{"compound": "orthorhombic As₂CsInSb₂", "space_group": "C222₁", "system": "temperature: 600, bands: hse06, carriers: electrons, doping: 19", "method": "perturbation theory (r²SCAN)", "ion-clamped dielectric constant passed to AMSET": 9.1}
{"compound": "AgBr2", "space_group": "P4/nmm", "method": "rev-vdW-DF2", "crystallographic density D_x [g/cc]": 5.63, "E_compound − E_competing phases [meV atom⁻¹]": 114, "D(E_F) [per eV per atom]": 0.34}
{"compound": "monoclinic Cl₆TlV", "space_group": "C2/c", "system": "(211̄) slab", "method": "r²SCAN+rVV10", "E_surf [J/m2]": 0.22}
{"compound": "β-BrNZr", "method": "r²SCAN with the gap of HSE06, with independent particles", "imaginary refractive index k of the film at 193 nm": 1.20, "index of refraction of the film at 193 nm": 2.79}